Calculated properties

optB86b-vdW run on ZrSSe (S-Zr-Se from the bottom) on GaSe bilayer in AbbA CaB stacking, bottom-up stacking notation, uppercase anions, strained into a commensurate 1×1 cell (remark: not checked against measurements; sensitive to the choice of valence shells) finished: interlayer sliding energy relative to the AbbA BcA registry = 15.04 meV per unit cell, interlayer spacing d (between the facing atomic planes) = 3.138 Å